Calculated properties

Task: estimate the PBEsol result for Mg3B2O6 [Pnnm].
Answer: theoretical minimum vertical band gap 5.615 eV